Q: What does DFT (r2SCAN) give for NbCo4Ni [F-43m]?
A: The average Bader charge of Nb is 1.21 e, the average Bader charge of Co is -0.25 e and the average Bader charge of Ni is -0.22 e.